* BaSrGe2O6 (Fm-3m): r²SCAN mean atomic volume 11.5 Å³/atom
* InAlB2P4 (Pmm2): r2SCANh calculated VBM–CBM gap 1.16 eV
* Sc2SiGeSe6 (R3), biaxial ε∥ = -1.5%, (0001) plane: HSE06+D3(BJ) mean atomic volume 22.7 Å³/atom
* MgCdS2 (R3m), uniaxial strain ε = +1% along [0001]: r²SCAN (remark: without LO-TO splitting) top zone-centre optical mode 335 1/cm
* Pt3NbSe2Te6 (P3m1): r2SCAN+rVV10+SOC mean atomic volume 25.0 Å³/atom
* WPd2In (P4/mmm): PET-MAD-S 1.6 (machine-learned potential) mean atomic volume 16.1 Å³/atom
* YZn2Ga (Amm2): GGA-PBEsol bulk modulus 85 GPa
* Hg2Cd3S4Se (R3m), lattice fixed to that of Hg2Zn3S4Se: PET-OMat-S (machine-learned potential) (remark: without LO-TO splitting) top zone-centre optical mode 344 1/cm
* BaZrN2 (I-42d): r²SCAN (remark: doubtful) CBM effective mass 0.88 m0
* Be3ZnS3Te (R3m): TASK CBM effective mass 0.35 m0
* dibismuth tetroxide (C2/c): r2SCAN+D4 frequency of the lowest Γ-point optical mode (negative values denote imaginary frequencies) 57.62 1/cm, mean electronic dielectric constant ε∞ 6.298, long-wavelength refractive index n∞ averaged over polarisation directions 2.510
* Cs2Mg4Se3S (Amm2): HSE calculated VBM–CBM gap 0.00 eV
* CaLaNiCu (Amm2), uniaxial strain ε = -4.5% along [001]: r²SCAN frequency of the lowest Γ-point optical mode (negative values denote imaginary frequencies) 76.72 1/cm
* GaAlNP (R3m): DFT-LDA formation energy -0.58 eV per atom
* RbInO2 (R-3m): PET-OMAD-S (machine-learned potential) frequency of the lowest Γ-point optical mode (negative values denote imaginary frequencies) 78.53 1/cm, κl,avg (300 K) 6.973 W/m·K, lattice thermal conductivity perpendicular to the c axis at room temperature 8.089 W/m·K, κph ∥ c at room temperature 4.742 W/m·K, directionally averaged lattice thermal conductivity at room temperature without isotope scattering 7.022 W/m·K
* RbC2N2Br (C2/m), biaxial ε∥ = -1.5%, (001) plane: GW (G0W0@HSE06) calculated minimum vertical band gap 8.782 eV
* LuGeTe3 (P-31m): rVV10+SOC (remark: doubtful: the gap is so narrow that the bands may be inverted) CBM effective mass 0.33 m0
* scandium orthoarsenate (P2/c): SevenNet-l3i5+D3(BJ) (machine-learned potential) frequency of the lowest Γ-point optical mode (negative values denote imaginary frequencies) 149.4 1/cm
* FrKCl2 (R-3m): r²SCAN calculated minimum vertical band gap 5.108 eV
* AuAlS2 (Pccm): PET-OMat-S+D3(BJ) (machine-learned potential) frequency of the lowest Γ-point optical mode (negative values denote imaginary frequencies) 43.13 1/cm, κl,avg (300 K) 7.268 W/m·K, directionally averaged lattice thermal conductivity at room temperature without isotope scattering 7.304 W/m·K
* Nb3MoS8 (R3m), biaxial ε∥ = -1.5%, (0001) plane: optB88-vdW N(E) within ~0.4 eV of EF 0.647 states/eV per atom
* V2NbMo (P4/mmm): r²SCAN mean atomic volume 15.0 Å³/atom
* Ti2Ta5Hf (I4/mmm): GGA-PBEsol bulk modulus 167 GPa
* InCoCu2Sn8 (I4/mmm): GGA-PBEsol N(E) within ~0.4 eV of EF 0.540 states/eV per atom
* Ga4P2AsSb (P-42m): GGA-PBEsol (remark: doubtful: the gap is so narrow that the bands may be inverted) orientationally averaged effective hole mass (harmonic average) 0.081 m0
* TiPdRhGa (I-4m2): GGA-PBEsol (remark: doubtful) ρ(300 K) 40.3 uOhm cm
* Ca2LaNbO6 (C2/m): GGA-PBEsol (remark: without LO-TO splitting) top zone-centre optical mode 743 1/cm
* Mg6IrRh2Cu3 (C2/m): GGA-PBEsol N(E) within ~0.4 eV of EF 0.337 states/eV per atom
* BaMg4La (F-43m): AM05 mean atomic volume 29.9 Å³/atom
* In2Al5As4P3 (R3m): PET-MAD-S 1.6 (machine-learned potential) mean atomic volume 23.3 Å³/atom
* V2CuC (R-3m), on the lattice of V2RhC: r²SCAN ρ(300 K) 37.0 uOhm cm
* CaBi2HfO6 (R3), biaxial ε∥ = -1.2%, (0001) plane: GGA-PBEsol calculated VBM–CBM gap 3.13 eV